{"formula": "CaMgY₂O₈", "sg": "Cm", "xc": "r2SCAN", "formation energy referenced to the Cm phases of CaYO₄ and MgYO₄ [meV per atom]": -4.690}